DFT results

With PBE0, we obtain for Ba4 S10 Zr3 (space group I4/mmm, tetragonal) (+1.5% uniaxial strain along [110]) a computed electronic band gap of 1.86 eV.